{"compound": "Sc5As4Se", "space_group": "Immm", "method": "hybrid DFT (HSE06)", "density of states within about 0.4 eV of the Fermi level [states/eV per atom]": 0.179}
{"compound": "Ta4MoSi3C8", "space_group": "P3m1", "system": "germanium replacing carbon (site 4 of 8), substituted fraction x = 1/24", "method": "DFT (LDA)", "density of states within about 0.4 eV of the Fermi level [states/eV per atom]": 0.383}
{"compound": "Sc2IrPtIn4", "space_group": "Amm2", "method": "rMS-RPBEl", "density of states within about 0.4 eV of the Fermi level [states/eV per atom]": 0.441}
{"compound": "Nb5S2", "space_group": "I4/mmm", "system": "neutral oxygen in an interstitial position, supercell of 35 atoms", "method": "BEEF-vdW", "density of states within about 0.4 eV of the Fermi level [states/eV per atom]": 0.676}
{"compound": "Magnéli phase Ti5O9", "system": "manganese replacing titanium (site 1 of 6), substituted fraction x = 1/10", "method": "r²SCAN+rVV10", "density of states within about 0.4 eV of the Fermi level [states/eV per atom]": 0.395, "spin polarisation near the Fermi level [%]": 46.82, "net spin moment of the cell [μB]": 6.994, "largest spin moment on one atom [μB]": 4.027}
{"compound": "Ca2PdCuP2", "space_group": "P-6m2", "method": "r²SCAN+D3(BJ)", "remark": "doubtful", "density of states within about 0.4 eV of the Fermi level [states/eV per atom]": 0.241}
{"compound": "ZrTi5BSb2", "space_group": "Amm2", "method": "DFT-PBEsol", "density of states within about 0.4 eV of the Fermi level [states/eV per atom]": 0.641, "energy of mixing from Ti6BSb2 and Zr6BSb2 in the P-62m structure [meV/atom]": -8.431}
{"compound": "CaPd12Sn3", "space_group": "P4/mmm", "system": "gold replacing palladium (site 2 of 5), 8.33% Au-doped", "method": "hybrid DFT (HSE06)", "density of states within about 0.4 eV of the Fermi level [states/eV per atom]": 0.186}
{"compound": "ScPtGe", "space_group": "Pnma", "system": "palladium replacing platinum, substituted fraction x = 1/8", "method": "BEEF-vdW", "density of states within about 0.4 eV of the Fermi level [states/eV per atom]": 0.447}
{"compound": "Ti5Si4", "space_group": "P41212", "system": "hafnium replacing titanium (14-fold site), substituted fraction x = 1/20", "method": "BEEF-vdW", "density of states within about 0.4 eV of the Fermi level [states/eV per atom]": 0.647}
{"compound": "LaCoIr", "space_group": "Imma", "system": "Pt substituting for Co, 12.5% Pt", "method": "DFT (r2SCAN)", "density of states within about 0.4 eV of the Fermi level [states/eV per atom]": 0.972}
{"compound": "rock-salt chromium nitride", "space_group": "Fm-3m", "system": "hafnium replacing chromium, 6.25% Hf-doped", "method": "DFT (LDA)", "remark": "not the ground state", "density of states within about 0.4 eV of the Fermi level [states/eV per atom]": 0.997, "spin polarisation near the Fermi level [%]": 33.86, "net spin moment of the cell [μB]": 20.75, "largest spin moment on one atom [μB]": 1.329}